Computed values

Compound & Method & Remark & Adatom–W bond length (shortest) at the most stable site [Å] & Adatom height at the lowest-energy site, relative to the outermost atom of the clean surface [Å] & Atoms-in-molecules (AIM) charge at the lowest-energy site [e] & abs(μ_spin) on the adatom (Hirshfeld, lowest site) [Bohr magnetons] \\
\hline
a single Mo adatom on W(110) with Ti in a quarter of its top layer & r2SCAN+rVV10 & the added element's arrangement is assumed & 2.46 & 1.72 & -0.21 & 0.00 \\